Simulation summary

1. zinc-blende CdS (F-43m): r2SCAN meta-GGA (remark: doubtful: it includes the strain energy of another functional's geometry) ΔE relative to the WZ phase 2.51 meV per atom